First-principles data

We ran r2SCAN on ScInN2 (space group R3m) (-1.5% biaxial strain in the (0001) plane, other dimensions held) and found that its strain-induced change in total energy is 8.075 meV/atom and its mean biaxial stress (tension positive) is -5.553 GPa.
When SiS (space group Cmc21) (+1% biaxial strain in the (010) plane) is calculated with PBEsol+D3(BJ), the strain-induced change in total energy is 1.387 meV/atom and the mean biaxial stress (tension positive) is 1.186 GPa.
We ran PBEsol on ZnCN2 (space group No. 122) (-1.5% uniaxial strain along [110], other dimensions held) and found that its strain-induced change in total energy is 0.845 meV/atom and its uniaxial stress (tension positive) is -1.390 GPa.
We ran PBEsol on Cs2ThBr5I (space group No. 107) (+0.8% uniaxial strain along [100]) and found that its strain-induced change in total energy is 0.101 meV/atom and its uniaxial stress (tension positive) is 0.099 GPa.
We ran HSE06 on full-Heusler MnCo2Sn (+3% biaxial strain in the (001) plane) (remark: doubtful) and found that its strain-induced change in total energy is 10.58 meV/atom and its mean biaxial stress (tension positive) is 3.310 GPa.
When PbO (space group No. 87) (+2.4% shear strain between [100] and [001]) is calculated with r2SCAN+rVV10, the strain-induced change in total energy is 0.049 meV/atom and the stress in shear is 0.029 GPa.
We ran SevenNet-l3i5 (machine-learned potential) on PtS (space group No. 84) (-1.5% biaxial strain in the (001) plane) and found that its strain-induced change in total energy is 4.304 meV/atom and its mean biaxial stress (tension positive) is -2.666 GPa.
We ran PET-OMat-S (machine-learned potential) on α-SnS (space group No. 62) (-2.25% biaxial strain in the (001) plane, other dimensions held) and found that its strain-induced change in total energy is 4.965 meV/atom and its mean biaxial stress (tension positive) is -1.496 GPa.
When PbCdSn2Se4 (space group No. 10) (-0.75% uniaxial strain along [100]) is calculated with PET-MAD-S 1.6 (machine-learned potential), the strain-induced change in total energy is 0.246 meV/atom and the uniaxial stress (tension positive) is -0.389 GPa.
We ran PET-MAD-S 1.6 (machine-learned potential) on NbVO5 (space group Pmn21) (+2.4% biaxial strain in the (001) plane) and found that its strain-induced change in total energy is 6.252 meV/atom and its mean biaxial stress (tension positive) is 3.050 GPa.
When Ca4PCl5 (space group No. 12) (+1% uniaxial strain along [100]) is calculated with WC, the strain-induced change in total energy is 0.504 meV/atom and the uniaxial stress (tension positive) is 0.588 GPa.
We ran HSE03 on YbHgSn (space group No. 186) (+2% biaxial strain in the (0001) plane) and found that its strain-induced change in total energy is 7.811 meV/atom and its mean biaxial stress (tension positive) is 2.182 GPa.
We ran PBEsol on Mg3CdO4 (space group Pmmm) (+0.75% uniaxial strain along [100]) and found that its strain-induced change in total energy is 0.437 meV/atom and its uniaxial stress (tension positive) is 1.783 GPa.
We ran GFN1-xTB (tight binding) on rock-salt AgCl (space group No. 225) (+0.8% uniaxial strain along [111]) and found that its strain-induced change in total energy is 0.023 meV/atom and its uniaxial stress (tension positive) is 0.059 GPa.
We ran HSE06 on Lu2InSn3O6 (space group No. 12) (-2% biaxial strain in the (010) plane) (remark: doubtful) and found that its strain-induced change in total energy is 9.499 meV/atom.
We ran PBE0 on CsCl-type KH (+1.2% biaxial strain in the (001) plane) and found that its strain-induced change in total energy is 0.904 meV/atom and its mean biaxial stress (tension positive) is 0.603 GPa.
When MnNi3Ga2 (space group No. 164) (+1.5% biaxial strain in the (0001) plane) is calculated with HSE06 (remark: doubtful), the strain-induced change in total energy is 5.399 meV/atom and the mean biaxial stress (tension positive) is 4.729 GPa.
When CaScCu2Pb2 (space group No. 164) (+0.5% biaxial strain in the (0001) plane) is calculated with vdW-DF3-opt2 (remark: doubtful), the strain-induced change in total energy is 0.678 meV/atom.
We ran LDA on ordered In0.5Ga0.25Al0.25Sb0.75As0.25 (space group No. 1) (-2% biaxial strain in the (001) plane) and found that its strain-induced change in total energy is 6.166 meV/atom and its mean biaxial stress (tension positive) is -1.736 GPa.
We ran vdW-DF2 on TaP (space group I41md) (-1.6% biaxial strain in the (001) plane) and found that its strain-induced change in total energy is 9.946 meV/atom and its mean biaxial stress (tension positive) is -5.903 GPa.
When GePb2Si2C4Sn (space group P1) (-0.5% uniaxial strain along [001]) is calculated with r2SCAN, the strain-induced change in total energy is 0.273 meV/atom and the uniaxial stress (tension positive) is -1.085 GPa.
When KSrCO3F (space group No. 187) (-3% biaxial strain in the (0001) plane, other dimensions held) is calculated with LDA, the strain-induced change in total energy is 15.85 meV/atom and the mean biaxial stress (tension positive) is -6.222 GPa.
When Ni2SiO4 (space group No. 227) (+0.8% biaxial strain in the (110) plane) is calculated with rigid-ion Morse (force field), the strain-induced change in total energy is 1.445 meV/atom and the mean biaxial stress (tension positive) is 3.024 GPa.
When A-La2O3 (+1.5% uniaxial strain along [1-100]) is calculated with r2SCAN, the strain-induced change in total energy is 0.973 meV/atom and the uniaxial stress (tension positive) is 1.251 GPa.